Simulation summary

With r2SCAN+rVV10, we obtain for Ru substituting for Co (site 1 of 4) in Co4Si5 (P21/m) (1 in 16) a density of states within about 0.4 eV of the Fermi level of 0.349 states/eV per atom.
With r2SCAN+SOC, we obtain for a Se-for-Te substitution (Se_Te) in Ti3Te (titanium telluride) (P1, #1) (1-in-8 replacement) a density of states within about 0.4 eV of the Fermi level of 0.805 states/eV per atom.
With r2SCAN+rVV10, we obtain for Nb substituting for Sc in Sc2Mn2CSi2 (I4/mmm) (1 in 10) a density of states within about 0.4 eV of the Fermi level of 0.621 states/eV per atom, a spin polarisation near the Fermi level of 2.33 %, a net spin moment of the cell of 12.06 μB and a largest spin moment on one atom of 2.222 μB.
Calculations on a S-for-N substitution (S_N) (next to 4 Al, 1 Mo and 1 Zr) in ZrAlMoN3 (zirconium aluminum molybdenum nitride) (I4mm, #107) (doped with 16.7% sulfur) with r²SCAN yield a density of states within about 0.4 eV of the Fermi level of 0.342 states/eV per atom.
Calculations on Co1 Fe4 Mn2 Ni4 Pd1 (Pmm2, #25) with HSE yield a density of states within about 0.4 eV of the Fermi level of 0.332 states/eV per atom, a spin polarisation near the Fermi level of -37.92 % and a largest spin moment on one atom of 3.966 μB.
Calculations on a neutral Ga-on-Sb antisite (Ga_Sb) in Sc10Ga3Sb3 (scandium gallium antimonide) (P-62m, #189) (32-atom supercell) with GGA-PBEsol yield a density of states within about 0.4 eV of the Fermi level of 0.823 states/eV per atom.
With r2SCAN+SOC, we obtain for a Sc-for-Ca substitution (Sc_Ca) (8-fold site) in intermetallic Ca4MgAg5 (P4/mmm, #123) (1-in-16 replacement) a density of states within about 0.4 eV of the Fermi level of 0.557 states/eV per atom.
Calculations on Fe2PdAl2B2 (iron palladium aluminum boride) (Cmmm, #65) with MGGAC yield a density of states within about 0.4 eV of the Fermi level of 0.311 states/eV per atom, a spin polarisation near the Fermi level of -7.62 % and a largest spin moment on one atom of 1.649 μB.